zincblende cadmium(II) telluride, Te-site F (F(Te)), most stable geometry for each charge state
functional: HSE06
remark: not checked against measurements
Fermi level above E_V at which the stable charge state changes between +1 and -1, for a hydrostatic volume change of -1.5%: 1.396 eV
defect level (+1/-1) above E_v with -2% biaxial strain in the (001) plane, in the energetically preferred orientation: 1.304 eV
ε(+1/-1) − E_VBM for the lowest-energy orientation under [110] uniaxial stress at -1% strain: 1.414 eV
ε(+1/-1) − E_VBM for the lowest-energy orientation under [110] uniaxial stress at +1% strain: 1.465 eV

sapphire (aluminum(III) oxide), Al-site Ga paired with an O vacancy (Ga(Al)–V(O)), total magnetic moment 0 μB for q = +2 and 1 μB for q = +1, metastable configuration at q = +1
functional: DD-r²SCAN
remark: one charge is never the lowest (negative U); such values missed their lab check
full width at half maximum of the emission band at 0 K for electron capture at charge +2: 0.75 eV
PL band width W(0 K) for hole capture by the +1 state: 0.76 eV

Si(100)-(2×1)-H phase with all dimers doubly occupied as H–Si–Si–H, band of the bend of CH bonded to two C (the 3rd highest in wavenumber of 9 such; 2 modes per cell) at the reacting site after the step Si-H* + SiPh(OMe)3 → Si-SiPh(OMe)2* + MeOH, supercell cross-section 1.2 nm²
functional: PBEsol
remark: not checked against measurements; the product may have lower forms
IR band intensity per simulation cell (electric field along the surface normal): 0.2 km/mol

B1 magnesium monoxide, Mg-site Ga paired with Mg-site Ga (Ga(Mg)–Ga(Mg)), most stable geometry for each charge state
functional: HSE06
remark: not checked against measurements
minimum principal component of the elastic dipole tensor for q = 0 (positive = expansive): 11.1 eV
P_2 (q = 0), elastic dipole tensor eigenvalue with P_1 ≤ P_2 ≤ P_3 (positive for expansion): 13.1 eV
highest principal component of the elastic dipole tensor, P_max (charge state 0, positive for expansion of the host): 14.7 eV